CrW3C2N2 (space group Fmm2), -2.4% biaxial strain in the (001) plane, indexed on the ordered cell / r2SCAN / density of states within about 0.4 eV of the Fermi level 0.346 states/eV per atom